{"compound": "tetragonal O4 Si1 Zr1", "space_group": "I41/amd", "system": "Cl interstitial defect", "method": "DD-RSH-CAM", "nearest-neighbor Cl-O distance (charge state +5) [Å]": 1.43, "nearest-neighbor Cl-O distance (charge state +4) [Å]": 1.46, "nearest-neighbor Cl-O distance (charge state +3) [Å]": 1.55, "nearest-neighbor Cl-O distance (charge state +1) [Å]": 1.79, "nearest-neighbor Cl-O distance (charge state 0) [Å]": 2.11, "nearest-neighbor Cl-Si distance (charge state -1) [Å]": 2.29}